formula  system  functional  remark  d_min(H_ads···F_surf), nonbonded [Å]  largest Si-N bond length change upon adsorption [Å]  largest Si-H bond length change upon adsorption [Å]  largest adsorption-induced change in C-C bond length [Å]
SiH2(NEt2)2 adsorbed on fluorinated rutile SnO2(110), with 4.7 terminal F and 4.7 bridging F per nm²  molecular adsorbate, areal density 0.58 nm⁻²  r²SCAN+rVV10  the gap nearly closes, so it's sensitive to the cell and method; at best metastable, as a reacted form is lower in r2SCAN+rVV10  2.27  0.042  -0.016  -0.013